Simulation summary

formula & system & theory & remark & result \\
\hline
gas-phase reaction BCl2(NEtMe) → BCl(NEtMe) + Cl & - & a collision-limit estimate on PBE0-D3(BJ) & not checked against measurements & log₁₀ of the upper-bound high-pressure-limit rate coefficient in s⁻¹ at 200 °C -37.1; log₁₀ of the upper-bound high-pressure-limit rate coefficient in s⁻¹ at 300 °C -27.6; log₁₀ of the upper-bound high-pressure-limit rate coefficient in s⁻¹ at 400 °C -20.9 \\
gas-phase reaction [Nb(OH)5]2 → 2 Nb(OH)5 & - & a collision-limit estimate on CCSD(T)//PBE0-D3(BJ) & not checked against measurements & log₁₀ of the upper-bound high-pressure-limit rate coefficient in s⁻¹ at 200 °C 4.9; log₁₀ of the upper-bound high-pressure-limit rate coefficient in s⁻¹ at 300 °C 7.8; log₁₀ of the upper-bound high-pressure-limit rate coefficient in s⁻¹ at 400 °C 9.8 \\
gas-phase reaction [GaH2(SMe)]2 → 2 GaH2(SMe) & - & a collision-limit estimate on CCSD(T)//PBE0-D3(BJ) & not checked against measurements & log₁₀ of the upper-bound high-pressure-limit rate coefficient in s⁻¹ at 200 °C 3.1; log₁₀ of the upper-bound high-pressure-limit rate coefficient in s⁻¹ at 300 °C 5.8; log₁₀ of the upper-bound high-pressure-limit rate coefficient in s⁻¹ at 400 °C 7.8 \\
the gas-phase reaction SiF2(OH)2 → SiF2(OH) + OH & - & a collision-limit estimate on r2SCAN-D4//PBE0-D3(BJ) & not checked against measurements & log₁₀ of the upper-bound high-pressure-limit rate coefficient in s⁻¹ at 200 °C -42.6; log₁₀ of the upper-bound high-pressure-limit rate coefficient in s⁻¹ at 300 °C -32.0; log₁₀ of the upper-bound high-pressure-limit rate coefficient in s⁻¹ at 400 °C -24.6 \\
gas-phase reaction SbMe2(NiPr2) → SbMe2 + NiPr2 & - & a collision-limit estimate on r2SCAN-D4//PBE0-D3(BJ) & not checked against measurements & log₁₀ of the upper-bound high-pressure-limit rate coefficient in s⁻¹ at 200 °C -0.9; log₁₀ of the upper-bound high-pressure-limit rate coefficient in s⁻¹ at 300 °C 2.7; log₁₀ of the upper-bound high-pressure-limit rate coefficient in s⁻¹ at 400 °C 5.2 \\
the gas-phase reaction AlCl2(NHiPr) → AlCl2 + NHiPr & - & a collision-limit estimate on r2SCAN-D4//PBE0-D3(BJ) & not checked against measurements & log₁₀ of the upper-bound high-pressure-limit rate coefficient in s⁻¹ at 200 °C -23.4; log₁₀ of the upper-bound high-pressure-limit rate coefficient in s⁻¹ at 300 °C -15.8; log₁₀ of the upper-bound high-pressure-limit rate coefficient in s⁻¹ at 400 °C -10.5 \\
gas-phase reaction Ni(CO)3(PMe3) → Ni(CO)3 + PMe3 & - & a collision-limit estimate on CCSD(T)//PBE0-D3(BJ) & not checked against measurements; the program warned about an electronic state & log₁₀ of the upper-bound high-pressure-limit rate coefficient in s⁻¹ at 200 °C 1.9; log₁₀ of the upper-bound high-pressure-limit rate coefficient in s⁻¹ at 300 °C 4.8; log₁₀ of the upper-bound high-pressure-limit rate coefficient in s⁻¹ at 400 °C 6.9 \\
gas-phase reaction Zr(NHtBu)(OMe)3 → Zr(OMe)3 + NHtBu & - & a collision-limit estimate on PBE0-D3(BJ) & not checked against measurements & log₁₀ of the upper-bound high-pressure-limit rate coefficient in s⁻¹ at 200 °C -20.8; log₁₀ of the upper-bound high-pressure-limit rate coefficient in s⁻¹ at 300 °C -13.5; log₁₀ of the upper-bound high-pressure-limit rate coefficient in s⁻¹ at 400 °C -8.4 \\
the gas-phase reaction BBr3(NH3) → BBr3 + NH3 & - & a collision-limit estimate on PBE0-D3(BJ) & not checked against measurements & log₁₀ of the upper-bound high-pressure-limit rate coefficient in s⁻¹ at 200 °C 5.1; log₁₀ of the upper-bound high-pressure-limit rate coefficient in s⁻¹ at 300 °C 7.3; log₁₀ of the upper-bound high-pressure-limit rate coefficient in s⁻¹ at 400 °C 8.8 \\
gas-phase reaction RhCp(CO)(NMe3) → RhCp(NMe3) + CO & - & a collision-limit estimate on CCSD(T)//PBE0-D3(BJ) & not checked against measurements & log₁₀ of the upper-bound high-pressure-limit rate coefficient in s⁻¹ at 200 °C -5.3; log₁₀ of the upper-bound high-pressure-limit rate coefficient in s⁻¹ at 300 °C -1.0; log₁₀ of the upper-bound high-pressure-limit rate coefficient in s⁻¹ at 400 °C 2.0 \\
gas-phase reaction MnCp(CO)2(NMe3) → MnCp(CO)(NMe3) + CO & - & a collision-limit estimate on PBE0-D3(BJ) & not checked against measurements; a ground state's spin is unsure & log₁₀ of the upper-bound high-pressure-limit rate coefficient in s⁻¹ at 200 °C 3.2; log₁₀ of the upper-bound high-pressure-limit rate coefficient in s⁻¹ at 300 °C 6.1; log₁₀ of the upper-bound high-pressure-limit rate coefficient in s⁻¹ at 400 °C 8.1 \\
the gas-phase reaction Mo(CO)5(thf) → Mo(CO)4(thf) + CO & thf: tetrahydrofuran & a collision-limit estimate on r2SCAN-D4//PBE0-D3(BJ) & not checked against measurements & log₁₀ of the upper-bound high-pressure-limit rate coefficient in s⁻¹ at 200 °C 1.2; log₁₀ of the upper-bound high-pressure-limit rate coefficient in s⁻¹ at 300 °C 4.1; log₁₀ of the upper-bound high-pressure-limit rate coefficient in s⁻¹ at 400 °C 6.2 \\
the gas-phase reaction PCl2(NCO) → PCl2 + NCO & - & a collision-limit estimate on r2SCAN-D4//PBE0-D3(BJ) & not checked against measurements & log₁₀ of the upper-bound high-pressure-limit rate coefficient in s⁻¹ at 200 °C -18.5; log₁₀ of the upper-bound high-pressure-limit rate coefficient in s⁻¹ at 300 °C -12.1; log₁₀ of the upper-bound high-pressure-limit rate coefficient in s⁻¹ at 400 °C -7.6 \\
gas-phase reaction Sn(tBu)(NMe2)3 → Sn(NMe2)3 + tBu & - & a collision-limit estimate on PBE0-D3(BJ) & not checked against measurements & log₁₀ of the upper-bound high-pressure-limit rate coefficient in s⁻¹ at 200 °C -1.1; log₁₀ of the upper-bound high-pressure-limit rate coefficient in s⁻¹ at 300 °C 2.7; log₁₀ of the upper-bound high-pressure-limit rate coefficient in s⁻¹ at 400 °C 5.4 \\
the gas-phase reaction AlBr3(py) → AlBr3 + pyridine & py: pyridine & a collision-limit estimate on ωB97M(2)//PBE0-D3(BJ) & not checked against measurements & log₁₀ of the upper-bound high-pressure-limit rate coefficient in s⁻¹ at 200 °C -0.2; log₁₀ of the upper-bound high-pressure-limit rate coefficient in s⁻¹ at 300 °C 3.1; log₁₀ of the upper-bound high-pressure-limit rate coefficient in s⁻¹ at 400 °C 5.3 \\
gas-phase reaction GeCl(OiPr)3 → GeCl(OiPr)2 + OiPr & - & a collision-limit estimate on ωB97M(2)//PBE0-D3(BJ) & not checked against measurements & log₁₀ of the upper-bound high-pressure-limit rate coefficient in s⁻¹ at 200 °C -22.1; log₁₀ of the upper-bound high-pressure-limit rate coefficient in s⁻¹ at 300 °C -14.6; log₁₀ of the upper-bound high-pressure-limit rate coefficient in s⁻¹ at 400 °C -9.3 \\
gas-phase reaction [AlMe2(NMe2)]2 → 2 AlMe2(NMe2) & - & a collision-limit estimate on ωB97M-V//PBE0-D3(BJ) & not checked against measurements & log₁₀ of the upper-bound high-pressure-limit rate coefficient in s⁻¹ at 200 °C -4.5; log₁₀ of the upper-bound high-pressure-limit rate coefficient in s⁻¹ at 300 °C -0.3; log₁₀ of the upper-bound high-pressure-limit rate coefficient in s⁻¹ at 400 °C 2.7 \\
gas-phase reaction NbHCl4 → NbCl4 + H & - & a collision-limit estimate on CCSD(T)//PBE0-D3(BJ) & not checked against measurements & log₁₀ of the upper-bound high-pressure-limit rate coefficient in s⁻¹ at 200 °C -4.8; log₁₀ of the upper-bound high-pressure-limit rate coefficient in s⁻¹ at 300 °C -1.1; log₁₀ of the upper-bound high-pressure-limit rate coefficient in s⁻¹ at 400 °C 1.5 \\
gas-phase reaction AlH3(NMe3) → AlH3 + NMe3 & - & a collision-limit estimate on CCSD(T)//PBE0-D3(BJ) & not checked against measurements & log₁₀ of the upper-bound high-pressure-limit rate coefficient in s⁻¹ at 200 °C 2.5; log₁₀ of the upper-bound high-pressure-limit rate coefficient in s⁻¹ at 300 °C 5.1; log₁₀ of the upper-bound high-pressure-limit rate coefficient in s⁻¹ at 400 °C 6.9 \\
gas-phase reaction GeH(NMe2)3 → GeH(NMe2)2 + NMe2 & - & a collision-limit estimate on ωB97M-V//PBE0-D3(BJ) & not checked against measurements & log₁₀ of the upper-bound high-pressure-limit rate coefficient in s⁻¹ at 200 °C -13.0; log₁₀ of the upper-bound high-pressure-limit rate coefficient in s⁻¹ at 300 °C -7.1; log₁₀ of the upper-bound high-pressure-limit rate coefficient in s⁻¹ at 400 °C -3.0 \\
gas-phase reaction [ZrCl4]2 → 2 ZrCl4 & - & a collision-limit estimate on ωB97M(2)//PBE0-D3(BJ) & not checked against measurements & log₁₀ of the upper-bound high-pressure-limit rate coefficient in s⁻¹ at 200 °C 12.4 \\
gas-phase reaction WOI4 → WOI3 + I & - & a collision-limit estimate on CCSD(T)//PBE0-D3(BJ) & not checked against measurements & log₁₀ of the upper-bound high-pressure-limit rate coefficient in s⁻¹ at 200 °C 5.1; log₁₀ of the upper-bound high-pressure-limit rate coefficient in s⁻¹ at 300 °C 7.3; log₁₀ of the upper-bound high-pressure-limit rate coefficient in s⁻¹ at 400 °C 8.8 \\
gas-phase reaction Si(NMe2)(OiPr)3 → Si(OiPr)3 + NMe2 & - & a collision-limit estimate on ωB97M-V//PBE0-D3(BJ) & not checked against measurements & log₁₀ of the upper-bound high-pressure-limit rate coefficient in s⁻¹ at 200 °C -28.0; log₁₀ of the upper-bound high-pressure-limit rate coefficient in s⁻¹ at 300 °C -19.5; log₁₀ of the upper-bound high-pressure-limit rate coefficient in s⁻¹ at 400 °C -13.6 \\
the gas-phase reaction Ca(acac)2 → Ca(acac) + acac & acac: acetylacetonato & a collision-limit estimate on ωB97M-V//PBE0-D3(BJ) & not checked against measurements & log₁₀ of the upper-bound high-pressure-limit rate coefficient in s⁻¹ at 200 °C -36.9; log₁₀ of the upper-bound high-pressure-limit rate coefficient in s⁻¹ at 300 °C -26.9; log₁₀ of the upper-bound high-pressure-limit rate coefficient in s⁻¹ at 400 °C -19.8 \\
gas-phase reaction MgCl(NHMe) → MgCl + NHMe & - & a collision-limit estimate on ωB97M(2)//PBE0-D3(BJ) & not checked against measurements & log₁₀ of the upper-bound high-pressure-limit rate coefficient in s⁻¹ at 200 °C -15.1; log₁₀ of the upper-bound high-pressure-limit rate coefficient in s⁻¹ at 300 °C -9.4; log₁₀ of the upper-bound high-pressure-limit rate coefficient in s⁻¹ at 400 °C -5.3 \\
gas-phase reaction LaCp3(NCMe) → LaCp3 + MeCN & NCMe: acetonitrile & a collision-limit estimate on ωB97M(2)//PBE0-D3(BJ) & not checked against measurements & log₁₀ of the upper-bound high-pressure-limit rate coefficient in s⁻¹ at 200 °C 9.3; log₁₀ of the upper-bound high-pressure-limit rate coefficient in s⁻¹ at 300 °C 10.7; log₁₀ of the upper-bound high-pressure-limit rate coefficient in s⁻¹ at 400 °C 11.6 \\
gas-phase reaction GaMe2(NMe2) → GaMe(NMe2) + Me & - & a collision-limit estimate on r2SCAN-D4//PBE0-D3(BJ) & not checked against measurements & log₁₀ of the upper-bound high-pressure-limit rate coefficient in s⁻¹ at 200 °C -14.2; log₁₀ of the upper-bound high-pressure-limit rate coefficient in s⁻¹ at 300 °C -8.5; log₁₀ of the upper-bound high-pressure-limit rate coefficient in s⁻¹ at 400 °C -4.5 \\
the gas-phase reaction SnHI3 → SnI3 + H & - & a collision-limit estimate on r2SCAN-D4//PBE0-D3(BJ) & not checked against measurements & log₁₀ of the upper-bound high-pressure-limit rate coefficient in s⁻¹ at 200 °C -10.4; log₁₀ of the upper-bound high-pressure-limit rate coefficient in s⁻¹ at 300 °C -5.7; log₁₀ of the upper-bound high-pressure-limit rate coefficient in s⁻¹ at 400 °C -2.4 \\
gas-phase reaction CuCp(N2) → CuCp + N2 & - & a collision-limit estimate on CCSD(T)//PBE0-D3(BJ) & not checked against measurements & log₁₀ of the upper-bound high-pressure-limit rate coefficient in s⁻¹ at 200 °C 4.2; log₁₀ of the upper-bound high-pressure-limit rate coefficient in s⁻¹ at 300 °C 6.5; log₁₀ of the upper-bound high-pressure-limit rate coefficient in s⁻¹ at 400 °C 8.1 \\
the gas-phase reaction BCl3(NHMe2) → BCl3 + HNMe2 & - & a collision-limit estimate on PBE0-D3(BJ) & not checked against measurements & log₁₀ of the upper-bound high-pressure-limit rate coefficient in s⁻¹ at 200 °C 4.2; log₁₀ of the upper-bound high-pressure-limit rate coefficient in s⁻¹ at 300 °C 6.7; log₁₀ of the upper-bound high-pressure-limit rate coefficient in s⁻¹ at 400 °C 8.5 \\
gas-phase reaction SbCl2(NEtMe) → SbCl2 + NEtMe & - & a collision-limit estimate on ωB97M-V//PBE0-D3(BJ) & not checked against measurements & log₁₀ of the upper-bound high-pressure-limit rate coefficient in s⁻¹ at 200 °C -5.8; log₁₀ of the upper-bound high-pressure-limit rate coefficient in s⁻¹ at 300 °C -1.3; log₁₀ of the upper-bound high-pressure-limit rate coefficient in s⁻¹ at 400 °C 1.8 \\
gas-phase reaction Si(GeH3)Cl3 → SiCl3 + GeH3 & - & a collision-limit estimate on ωB97M-V//PBE0-D3(BJ) & not checked against measurements & log₁₀ of the upper-bound high-pressure-limit rate coefficient in s⁻¹ at 200 °C -15.4; log₁₀ of the upper-bound high-pressure-limit rate coefficient in s⁻¹ at 300 °C -9.5; log₁₀ of the upper-bound high-pressure-limit rate coefficient in s⁻¹ at 400 °C -5.4 \\